Simulation summary

crystal; space group; case; method; remark; result; measured
Ga2CdGeN4; #121; -; r²SCAN; -; magnetic moment per atom 0.0 μB/atom; -
ordered Hf0.5Ti0.5C; #141; -; r²SCAN; -; "volumetric mass density 9.14 g/cc; energy relative to competing phases 58 meV per atom; cohesive energy E_c 7.54 eV/atom; D(E_F) 0.12 per eV per atom"; -
Ni7Mg2; #12; -; PBEsol; -; bulk modulus B 151 GPa; -
TaSe; #166; -; r²SCAN+rVV10; -; ΔE_f -0.7 eV/atom; -
Ni3Co3Fe; #107; -; r²SCAN; -; "volumetric mass density 9.00 g/cc; energy relative to competing phases 52 meV per atom; cohesive energy E_c 4.69 eV/atom; D(E_F) 0.73 per eV per atom"; -
MnCo2Si; #123; -; r²SCAN; -; "volumetric mass density 7.61 g/cc; energy relative to competing phases 77 meV per atom; cohesive energy E_c 4.75 eV/atom; D(E_F) 0.31 per eV per atom"; -
VB2F8; #12; -; r²SCAN+U+rVV10; the magnetic order is undecided; "site magnetic moment (max.) 2.30 Bohr magnetons; magnetisation μ_0M 0.28 T; ferromagnetic stabilization energy relative to the lowest competing magnetic order 0.0 meV per magnetic atom"; -
In5Y3O12; #230; (110) face; r²SCAN; -; specific surface energy 1.7 J/m²; -
tusionite (MnSnB2O6); -; -; r²SCAN+U; -; ΔE_f -2.4 eV/atom; -
ZrAsTe; #71; -; r²SCAN; -; ΔE_f -1.0 eV/atom; -
YVO3; Pnma; (100) surface; r²SCAN+rVV10; -; specific surface energy 1.7 J/m²; -
Ir2ScSi2; #139; (105) face; r²SCAN; -; specific surface energy 1.9 J/m²; -
Mn3ZnO7; #148; -; PBEsol+DMFT at 600 K; -; "magnetic-ion share of the DMFT DOS at the gap edge where that share is smaller (0 if gapless or if a wide band sets the gap) 44 %; mean persistent Mn moment (DMFT) 2.93 Bohr magnetons"; -
Ga3Mn; #136; -; r²SCAN+DMFT at 600 K with a fixed double counting, paramagnetic; -; "DMFT bandgap E_g in the PM phase 0.0 eV; largest DMFT instantaneous local moment m_inst along the spin quantisation axis 2.07 Bohr magnetons; DMFT long-time local moment along one axis in the paramagnetic state, maximum over sites 0.80 Bohr magnetons"; -
wurtzite ZnTe; #186; -; r²SCAN+rVV10; -; ΔE_f -0.5 eV/atom; ZnTe (zincblende, F-43m): formation enthalpy -120.5 kJ/mol, or -0.6244 eV/atom (298 K)
ordered Hg0.2Cd0.8S; #160; -; HSE06+D3; -; ΔE_f -0.6 eV/atom; -